Relaxed structures from a DFT study of Pd on W's site at the 1/2⟨111⟩ edge dislocation in W (Im-3m)

They can include metastable forms and reference structures, such as a clean host or a free molecule. Learned potentials proposed many of the starting structures, and made any amorphous part.

The defect in the dipole's cell (PdW608), relaxed in PBEsol with the first 428 atoms held:
609
Lattice="39.8148 0 0 0.4843 31.2347 -2.5757 0 0 7.7272" pbc="T T T"
W 19.298 15.622 -1.289
W 0.711 15.689 -1.291
W 3.355 15.82 -1.294
W 16.659 15.759 -1.286
W 6.01 15.929 -1.294
W 14.012 15.882 -1.284
W 8.679 15.984 -1.291
W 11.351 15.967 -1.287
W 0.592 20.234 -1.29
W 3.272 20.339 -1.292
W 16.762 20.297 -1.286
W 5.967 20.417 -1.292
W 11.377 20.444 -1.288
W 14.076 20.389 -1.286
W 8.672 20.455 -1.29
W 0.388 24.712 -1.285
W 3.152 24.807 -1.289
W 16.925 24.777 -1.291
W 5.909 24.88 -1.291
W 8.663 24.918 -1.29
W 11.415 24.911 -1.289
W 14.168 24.861 -1.289
W 19.92 29.047 -1.291
W 40.011 29.091 -1.287
W 3.028 29.21 -1.289
W 17.08 29.177 -1.29
W 5.849 29.31 -1.29
W 14.257 29.289 -1.29
W 8.653 29.368 -1.291
W 11.45 29.361 -1.29
W 5.374 9.097 -0.057
W 7.901 9.272 -0.063
W 0.574 0.068 -0.001
W 17.627 0.074 -0.002
W 3.426 0.197 -0.001
W 14.772 0.211 -0.003
W 6.273 0.311 -0.003
W 11.928 0.324 0
W 9.102 0.365 -0.002
W 26.237 4.12 -0.001
W 29.012 4.095 0
W 31.789 4.123 0.001
W 23.455 4.192 0
W 34.573 4.195 0
W 20.657 4.295 0.002
W 37.372 4.295 -0.003
W 0.37 4.408 -0.006
W 17.84 4.415 0.005
W 3.21 4.536 -0.01
W 14.991 4.553 0.006
W 6.105 4.687 -0.01
W 12.079 4.715 -0.001
W 9.093 4.819 0
W 23.569 8.638 -0.002
W 26.292 8.576 -0.002
W 29.019 8.553 -0.001
W 31.748 8.574 0.001
W 34.474 8.634 0.002
W 20.855 8.729 0.001
W 37.193 8.722 -0.002
W 18.154 8.838 0.008
W 39.901 8.827 -0.008
W 2.76 8.949 -0.023
W 15.489 8.968 0.026
W 10.375 9.293 0.041
W 37.052 13.234 0.002
W 21.007 13.252 -0.003
W 18.364 13.384 -0.001
W 39.701 13.363 0
W 2.523 13.502 -0.004
W 15.731 13.528 0.002
W 5.157 13.643 -0.005
W 7.801 13.742 -0.004
W 13.098 13.666 0.002
W 10.452 13.753 0
W 18.472 17.949 0.001
W 39.592 17.923 -0.003
W 2.43 18.047 -0.005
W 5.097 18.148 -0.005
W 15.82 18.071 0.002
W 7.779 18.21 -0.003
W 10.468 18.217 0
W 13.151 18.166 0.002
W 2.308 22.552 -0.002
W 5.031 22.632 -0.004
W 15.933 22.578 -0.001
W 7.758 22.681 -0.003
W 10.486 22.687 -0.001
W 13.212 22.651 0
W 18.875 26.91 -0.005
W 39.164 26.873 0.003
W 2.158 26.983 0
W 16.072 27.02 -0.002
W 4.952 27.076 -0.002
W 7.733 27.134 -0.003
W 10.508 27.145 -0.002
W 13.285 27.104 -0.001
W 21.919 31.124 0
W 36.119 31.087 -0.002
W 38.972 31.217 -0.001
W 12.895 9.13 0.063
W 7.845 6.914 1.249
W 25.276 1.925 1.288
W 28.078 1.872 1.288
W 30.875 1.887 1.288
W 22.458 2.027 1.288
W 33.685 1.962 1.288
W 36.509 2.071 1.286
W 19.623 2.152 1.289
W 39.346 2.193 1.285
W 2.385 2.325 1.284
W 16.77 2.29 1.288
W 13.895 2.44 1.286
W 5.261 2.468 1.286
W 8.141 2.579 1.282
W 11.014 2.568 1.288
W 28.098 6.325 1.287
W 30.85 6.332 1.288
W 22.591 6.436 1.289
W 25.346 6.362 1.287
W 33.605 6.383 1.288
W 19.829 6.534 1.292
W 36.365 6.465 1.286
W 17.058 6.646 1.3
W 39.13 6.564 1.281
W 2.091 6.674 1.271
W 4.908 6.789 1.259
W 14.248 6.765 1.31
W 11.331 6.902 1.325
W 25.418 10.831 1.284
W 28.12 10.79 1.286
W 30.826 10.796 1.288
W 33.528 10.847 1.29
W 22.728 10.913 1.284
W 36.219 10.936 1.29
W 20.054 11.022 1.287
W 38.894 11.047 1.287
W 17.401 11.149 1.293
W 1.731 11.175 1.279
W 4.355 11.326 1.27
W 14.775 11.3 1.302
W 6.958 11.479 1.267
W 9.565 11.543 1.288
W 12.173 11.461 1.306
W 38.766 15.598 1.287
W 1.592 15.734 1.284
W 17.539 15.714 1.289
W 14.896 15.844 1.292
W 4.239 15.86 1.281
W 12.24 15.945 1.29
W 6.899 15.955 1.283
W 9.57 15.986 1.287
W 1.483 20.271 1.284
W 17.653 20.261 1.288
W 4.169 20.369 1.283
W 6.868 20.435 1.285
W 12.278 20.431 1.289
W 14.973 20.361 1.29
W 9.574 20.457 1.287
W 1.309 24.746 1.289
W 17.845 24.745 1.283
W 4.072 24.835 1.286
W 15.086 24.836 1.286
W 6.828 24.898 1.285
W 9.58 24.921 1.286
W 12.332 24.899 1.287
W 38.115 29.006 1.289
W 1.141 29.131 1.288
W 18.025 29.135 1.285
W 3.97 29.246 1.286
W 6.786 29.336 1.285
W 12.383 29.343 1.285
W 15.196 29.255 1.286
W 9.586 29.374 1.285
W 3.644 8.994 2.544
W 6.228 9.16 2.504
W 8.746 9.3 2.54
W 18.579 0.028 2.575
W 1.525 0.112 2.575
W 4.377 0.238 2.574
W 15.724 0.166 2.573
W 7.218 0.338 2.571
W 12.874 0.291 2.574
W 10.042 0.362 2.574
W 27.163 4.106 2.575
W 29.937 4.099 2.576
W 32.716 4.143 2.576
W 24.384 4.164 2.575
W 35.505 4.226 2.575
W 21.591 4.258 2.577
W 38.308 4.331 2.572
W 1.313 4.449 2.568
W 18.781 4.373 2.579
W 15.946 4.505 2.583
W 4.167 4.583 2.566
W 7.089 4.737 2.574
W 13.058 4.661 2.581
W 10.076 4.81 2.566
W 24.476 8.614 2.573
W 27.2 8.563 2.574
W 29.928 8.555 2.576
W 32.656 8.59 2.577
W 21.758 8.696 2.575
W 35.381 8.661 2.577
W 19.052 8.8 2.581
W 38.098 8.755 2.572
W 0.982 8.865 2.564
W 16.375 8.921 2.593
W 13.754 9.07 2.625
W 11.222 9.255 2.642
W 21.891 13.211 2.572
W 19.244 13.339 2.574
W 37.936 13.276 2.577
W 0.766 13.408 2.574
W 16.608 13.479 2.577
W 3.401 13.55 2.571
W 13.976 13.623 2.578
W 6.037 13.683 2.571
W 11.336 13.732 2.577
W 8.685 13.758 2.573
W 0.66 17.966 2.572
W 16.705 18.033 2.577
W 3.317 18.084 2.57
W 14.043 18.138 2.578
W 5.99 18.174 2.571
W 8.675 18.219 2.573
W 11.364 18.205 2.576
W 0.498 22.487 2.577
W 16.838 22.548 2.574
W 3.215 22.581 2.572
W 14.12 22.63 2.576
W 5.939 22.653 2.572
W 8.667 22.688 2.573
W 11.395 22.68 2.575
W 40.102 26.911 2.577
W 3.09 27.016 2.574
W 17.005 26.986 2.572
W 5.88 27.1 2.573
W 8.658 27.144 2.573
W 11.433 27.137 2.574
W 14.212 27.08 2.574
W 22.871 31.078 2.576
W 37.07 31.13 2.574
W 20.015 31.216 2.575
W 3.022 6.712 3.841
W 5.87 6.835 3.829
W 5.223 11.382 3.842
W 7.826 11.514 3.846
W 26.212 1.9 3.864
W 29.01 1.869 3.864
W 31.81 1.906 3.864
W 23.399 1.989 3.863
W 34.625 1.996 3.863
W 20.57 2.109 3.864
W 37.454 2.111 3.861
W 0.48 2.236 3.86
W 17.724 2.243 3.864
W 3.342 2.372 3.86
W 14.856 2.39 3.862
W 6.223 2.512 3.862
W 11.973 2.532 3.86
W 9.099 2.584 3.859
W 26.263 6.345 3.862
W 29.015 6.322 3.863
W 31.768 6.345 3.864
W 23.51 6.408 3.863
W 34.524 6.407 3.863
W 20.75 6.499 3.866
W 37.286 6.497 3.86
W 0.238 6.599 3.854
W 17.984 6.607 3.872
W 15.193 6.724 3.884
W 8.96 6.919 3.85
W 12.319 6.864 3.899
W 26.318 10.813 3.861
W 29.022 10.786 3.862
W 31.728 10.808 3.864
W 23.624 10.882 3.859
W 34.427 10.874 3.866
W 20.943 10.983 3.861
W 37.113 10.971 3.865
W 18.283 11.105 3.866
W 39.78 11.088 3.86
W 2.609 11.222 3.852
W 15.648 11.246 3.874
W 13.041 11.413 3.883
W 10.437 11.53 3.874
W 39.646 15.643 3.862
W 18.419 15.668 3.863
W 2.473 15.778 3.858
W 15.778 15.802 3.867
W 5.124 15.897 3.857
W 13.127 15.916 3.867
W 7.788 15.974 3.86
W 10.46 15.981 3.864
W 2.377 20.306 3.859
W 15.868 20.331 3.865
W 5.068 20.395 3.859
W 7.77 20.447 3.861
W 13.178 20.412 3.865
W 10.476 20.453 3.863
W 2.231 24.778 3.863
W 16.005 24.808 3.861
W 4.99 24.859 3.861
W 7.746 24.911 3.861
W 10.498 24.919 3.862
W 13.25 24.882 3.862
W 39.063 29.049 3.864
W 18.971 29.092 3.86
W 2.086 29.171 3.863
W 16.137 29.217 3.861
W 4.91 29.28 3.861
W 13.319 29.319 3.861
W 7.72 29.356 3.861
W 10.518 29.371 3.861
W 16.676 0.12 5.149
W 5.325 0.277 5.149
W 13.822 0.253 5.149
W 8.161 0.356 5.148
W 36.438 4.259 5.149
W 39.246 4.369 5.146
W 2.259 4.491 5.142
W 5.133 4.634 5.141
W 11.078 4.768 5.137
W 25.384 8.593 5.149
W 39.001 8.79 5.146
W 1.873 8.905 5.135
W 4.513 9.043 5.108
W 7.064 9.223 5.073
W 20.125 13.295 5.148
W 1.645 13.455 5.149
W 4.278 13.598 5.146
W 6.918 13.717 5.147
W 1.544 18.008 5.147
W 4.206 18.118 5.146
W 6.884 18.195 5.147
W 17.742 22.515 5.148
W 4.122 22.608 5.147
W 6.848 22.669 5.148
W 17.939 26.949 5.147
W 6.806 27.119 5.148
W 9.583 27.148 5.149
W 15.141 27.052 5.149
W 39.438 0.025 5.15
W 2.475 0.155 5.151
W 10.984 0.347 5.151
W 25.311 4.14 5.151
W 28.088 4.098 5.151
W 30.863 4.108 5.152
W 22.524 4.224 5.152
W 33.644 4.167 5.151
W 19.72 4.334 5.154
W 16.896 4.459 5.158
W 14.028 4.606 5.156
W 8.095 4.783 5.159
W 28.11 8.556 5.15
W 30.838 8.562 5.152
W 33.565 8.611 5.153
W 22.663 8.666 5.15
W 36.287 8.69 5.151
W 19.952 8.763 5.154
W 17.263 8.878 5.163
W 14.616 9.017 5.187
W 12.057 9.2 5.225
W 9.556 9.3 5.156
W 36.167 13.195 5.154
W 38.819 13.319 5.152
W 17.486 13.431 5.151
W 14.854 13.577 5.154
W 12.218 13.703 5.154
W 9.568 13.762 5.15
W 17.589 17.992 5.153
W 14.932 18.106 5.154
W 9.572 18.221 5.15
W 12.259 18.189 5.153
W 1.403 22.52 5.151
W 15.027 22.606 5.151
W 9.577 22.69 5.15
W 12.304 22.668 5.151
W 1.223 26.947 5.152
W 4.022 27.047 5.15
W 12.358 27.123 5.15
W 35.168 31.045 5.15
W 20.968 31.17 5.151
W 38.021 31.173 5.15
W 27.145 1.883 6.44
W 29.943 1.875 6.44
W 32.746 1.932 6.439
W 24.338 1.955 6.439
W 35.567 2.032 6.438
W 21.515 2.067 6.44
W 18.675 2.197 6.44
W 38.399 2.151 6.436
W 1.431 2.28 6.436
W 15.814 2.339 6.439
W 4.301 2.42 6.437
W 12.933 2.49 6.436
W 7.182 2.55 6.436
W 10.057 2.582 6.439
W 27.181 6.332 6.438
W 29.933 6.325 6.439
W 24.428 6.383 6.439
W 32.686 6.362 6.44
W 35.444 6.435 6.438
W 21.671 6.467 6.441
W 38.208 6.53 6.435
W 1.163 6.636 6.426
W 18.907 6.569 6.446
W 3.961 6.749 6.413
W 6.849 6.882 6.393
W 27.219 10.799 6.437
W 29.924 10.788 6.439
W 32.629 10.825 6.441
W 21.835 10.947 6.436
W 24.52 10.855 6.435
W 35.324 10.903 6.442
W 38.005 11.008 6.439
W 0.849 11.131 6.433
W 19.167 11.063 6.44
W 16.523 11.196 6.447
W 3.483 11.273 6.424
W 6.089 11.435 6.417
W 8.694 11.537 6.429
W 16.128 6.685 6.456
W 13.293 6.811 6.466
W 10.273 6.922 6.451
W 13.906 11.357 6.457
W 11.304 11.501 6.455
W 29.904 19.695 -1.288
W 27.303 19.757 -1.296
W 32.502 19.819 -1.255
W 24.692 19.892 -1.313
W 22.075 20.05 -1.301
W 35.108 19.974 -1.271
W 37.746 20.112 -1.282
W 19.43 20.181 -1.292
W 28.334 24.253 -1.301
W 25.296 24.444 -1.331
W 34.643 24.497 -1.26
W 22.467 24.561 -1.31
W 37.436 24.606 -1.275
W 19.689 24.674 -1.298
W 28.541 28.648 -1.29
W 25.666 28.749 -1.29
W 31.409 28.685 -1.283
W 34.294 28.824 -1.286
W 22.782 28.905 -1.291
W 37.165 28.963 -1.285
W 31.787 24.36 -1.232
W 26.529 22.077 -0.11
W 29.024 13.023 -0.001
W 31.712 13.05 0.003
W 23.664 13.138 -0.005
W 26.338 13.056 -0.005
W 34.39 13.125 0.003
W 26.377 17.541 -0.008
W 29.027 17.48 -0.001
W 31.679 17.529 0.007
W 34.315 17.649 0.007
W 23.743 17.669 -0.009
W 21.112 17.814 -0.003
W 36.949 17.789 0.003
Pd 29.03 21.898 -0.006
W 23.981 22.23 -0.043
W 34.075 22.206 0.045
W 36.718 22.338 0.017
W 21.335 22.366 -0.016
W 18.645 22.48 -0.005
W 39.41 22.451 0.005
W 27.526 26.447 0.003
W 30.504 26.436 -0.002
W 24.569 26.641 -0.012
W 33.467 26.615 0.014
W 21.701 26.786 -0.01
W 36.338 26.753 0.01
W 27.613 30.891 -0.002
W 30.433 30.883 0.003
W 24.776 30.988 -0.001
W 33.267 30.964 0.002
W 31.53 22.056 0.112
W 26.249 24.376 1.236
W 25.469 15.328 1.281
W 28.136 15.263 1.285
W 30.808 15.271 1.291
W 33.472 15.349 1.294
W 22.819 15.444 1.282
W 36.122 15.466 1.291
W 20.178 15.576 1.285
W 28.153 19.703 1.287
W 30.755 19.745 1.295
W 25.557 19.837 1.254
W 33.366 19.87 1.313
W 22.95 20 1.272
W 35.984 20.024 1.301
W 20.313 20.139 1.281
W 38.629 20.154 1.291
W 29.677 24.253 1.306
W 32.739 24.423 1.335
W 23.399 24.522 1.262
W 35.575 24.533 1.311
W 20.61 24.638 1.275
W 38.357 24.642 1.297
W 29.497 28.645 1.292
W 26.629 28.701 1.284
W 32.372 28.729 1.29
W 23.742 28.854 1.287
W 35.254 28.873 1.29
W 20.871 29.001 1.284
W 27.387 21.989 2.438
W 24.85 22.176 2.519
W 27.232 13.038 2.572
W 29.92 13.026 2.576
W 24.554 13.106 2.57
W 32.606 13.069 2.579
W 35.278 13.16 2.579
W 27.256 17.503 2.573
W 29.913 17.49 2.577
W 24.621 17.626 2.567
W 32.555 17.569 2.58
W 35.192 17.695 2.582
W 21.989 17.766 2.57
W 37.828 17.834 2.577
W 19.353 17.905 2.576
W 29.853 21.939 2.647
W 22.223 22.323 2.553
W 34.949 22.252 2.609
W 19.546 22.444 2.568
W 37.613 22.378 2.588
W 28.528 26.402 2.573
W 31.499 26.495 2.582
W 25.542 26.581 2.566
W 22.65 26.741 2.564
W 34.433 26.665 2.589
W 37.284 26.794 2.584
W 19.814 26.871 2.569
W 25.724 30.95 2.573
W 28.553 30.875 2.575
W 31.375 30.901 2.58
W 34.217 31.003 2.577
W 32.356 22.092 2.657
W 26.424 19.791 3.835
W 23.824 19.946 3.842
W 27.269 24.324 3.816
W 24.348 24.48 3.832
W 21.538 24.599 3.846
W 26.355 15.299 3.859
W 29.026 15.254 3.863
W 31.698 15.29 3.867
W 23.7 15.401 3.858
W 34.357 15.385 3.868
W 21.057 15.531 3.86
W 37.004 15.51 3.866
W 29.029 19.693 3.863
W 31.633 19.776 3.892
W 34.235 19.922 3.885
W 21.196 20.096 3.854
W 36.862 20.069 3.872
W 18.543 20.222 3.862
W 39.516 20.195 3.864
W 30.758 24.314 3.915
W 33.691 24.457 3.897
W 36.507 24.569 3.882
W 18.766 24.71 3.857
W 39.281 24.678 3.869
W 27.587 28.665 3.859
W 30.451 28.655 3.87
W 24.706 28.799 3.863
W 33.331 28.774 3.865
W 36.211 28.919 3.866
W 21.826 28.954 3.861
W 28.129 13.028 5.149
W 25.445 13.078 5.147
W 22.777 13.174 5.146
W 28.141 17.494 5.149
W 25.502 17.584 5.146
W 22.867 17.717 5.144
W 20.233 17.86 5.15
W 28.207 21.944 5.072
W 25.704 22.116 5.074
W 23.107 22.279 5.12
W 20.441 22.407 5.139
W 26.533 26.512 5.147
W 23.604 26.694 5.138
W 20.755 26.829 5.143
W 26.67 30.916 5.148
W 30.818 13.033 5.153
W 33.499 13.096 5.155
W 30.799 17.495 5.153
W 33.436 17.608 5.159
W 36.071 17.742 5.157
W 38.709 17.879 5.151
W 33.208 22.152 5.211
W 35.832 22.295 5.176
W 38.508 22.414 5.159
W 29.503 26.397 5.158
W 32.492 26.559 5.162
W 35.388 26.71 5.164
W 38.226 26.834 5.157
W 29.494 30.872 5.153
W 32.32 30.93 5.155
W 23.825 31.031 5.151
W 30.674 21.975 5.287
W 27.245 15.277 6.435
W 29.916 15.26 6.441
W 32.586 15.316 6.444
W 24.584 15.363 6.431
W 35.24 15.425 6.443
W 21.937 15.486 6.434
W 37.885 15.554 6.44
